{"compound": "Na2LaSbS4", "space_group": "P2/m", "method": "r²SCAN+D3(BJ)-ATM", "remark": "doubtful", "me* [m₀]": 0.40}
{"compound": "Zn4Cd6SeSTe8", "space_group": "P1", "method": "LDA", "me* [m₀]": 0.06}
{"compound": "BaGaTaO5", "space_group": "C2/c", "method": "PBEsol", "me* [m₀]": 0.63}
{"compound": "USeO5", "space_group": "P21/m", "system": "isolated sheet, 1 monolayer", "method": "r²SCAN+D3(BJ)-ATM", "remark": "doubtful", "me* [m₀]": 7.35}
{"compound": "Cs2KRbAs6", "space_group": "Fmm2", "method": "r2SCAN", "remark": "doubtful", "me* [m₀]": 0.57}
{"compound": "MgAl2Se4", "space_group": "R-3m", "system": "sheet, 2 layers", "method": "r²SCAN+D4", "me* [m₀]": 0.18}
{"compound": "Na5AuBrCl3", "space_group": "Cm", "method": "PBEsol", "remark": "doubtful", "me* [m₀]": 0.57}
{"compound": "calcium indium sulfide", "space_group": "I422", "method": "PBEsol", "me* [m₀]": 0.27}